Computed values

| Formula | Symmetry | Functional | Formation energy [eV atom⁻¹] |
|---|---|---|---|
| Ca3Fe3SbSi2O14 | P321, trigonal | HSE06 | -2.44 |
| Nd(OH)2Cl | P2_1/m, monoclinic | r2SCAN | -2.28 |